Simulation summary

[DFT (PBEsol)] alpha-O3W (space group P4/ncc), Hf at the W position (Hf(W)), 1/8 substitution (remark: doubtful: the moment doesn't fit the electron count, so bands are partly filled on this k-mesh): calculated width of the largest electronic gap close to E_F = 0.364 eV, calculated occupied-unoccupied gap = 0.000 eV [lab value: undoped O3W (P21/c): band gap 2.6 eV]
[r²SCAN+SOC] CuIrMg3 (space group Cmcm), (001) facet, 8.9 Å thick: vacuum work function = 3.86 eV
[DFT (r2SCAN)] NbPd, slab model of the (100) surface, slab thickness of about 9 Å, indexed in the ordered cell, Nb atoms nearest the surface replaced with Ta: near-Fermi-level density of states (DOS, window half-width ≈ 0.2 eV) = 0.913 states/eV per atom
[DFT (PBEsol)] BrCs2I3Pb (space group Immm), (001) facet, 9.5 Å thick: electron affinity = 3.21 eV
[DFT (PBEsol)] IrSi2Ti2 (space group C2/m), (010) facet, 3.9 Å thick: near-Fermi-level density of states (DOS, window half-width ≈ 0.2 eV) = 1.080 states/eV per atom
[PET-OMAD-S (machine-learned potential)] In2Nb5 (space group C2/m), (100) facet, 5.0 Å thick: γ_surf = 1.98 J/m^2
[r²SCAN+D3(BJ)] AsS3Sc (space group Pnma): calculated width of the largest electronic gap close to E_F = 1.059 eV, calculated occupied-unoccupied gap = 1.059 eV
[rVV10] Zr4I4Br3Cl (space group P1): K_0 = 27 GPa
[EAM (force field)] AgCo (space group P-3m1): VRH shear modulus G = 45.82 GPa, E_VRH = 123.3 GPa, elastic modulus C11 = 206.6 GPa, elastic modulus C12 = 115.9 GPa, elastic modulus C13 = 86.87 GPa, elastic modulus C33 = 209.3 GPa
[DFT (PBEsol)] AuIn (space group Cmcm), (001) surface, 12.8 Å film: vacuum work function = 4.47 eV
[hybrid DFT (HSE06)] I5InTl4 (space group Immm), (010) facet, 13.7 Å thick: calculated minimum direct energy gap = 2.868 eV
[r²SCAN+D3(BJ)] Ga3AlSe4 (space group P63mc), neutral Al vacancy, 48-atom cell, from the pure elements: ΔE_f = 3.40 eV
[MACE-MPA-0 (machine-learned potential)] AlC3Y3 (space group Pmma), Ga at the Al position (Ga(Al)), 1/4 substitution: substitution energy = -0.10 eV
[DFT (LDA)] S8SnVW2 (space group Imm2): near-Fermi-level density of states (DOS, window half-width ≈ 0.4 eV) = 0.323 states/eV per atom, spin polarization near the Fermi level = 10.89 %, max. atomic spin moment m_s = 0.706 μ_B
[M05] Au2O3Si (space group Cc): optical transition energy (median) = 8.815 eV
[vdW-DF-C09] pyrite-type GeN2 (space group Pa-3), Cl at the Ge position (Cl(Ge)), 1/8 substitution (remark: doubtful: the moment doesn't fit the electron count, so bands are partly filled on this k-mesh): total spin moment per cell = 0.775 μ_B, max. atomic spin moment m_s = 0.266 μ_B